Calculated properties

formula	system	theory	surface energy γ [J/m2]
CuAl2-type AgIn$_2$ (101) surface	film thickness 8.9 Å	PBE	0.43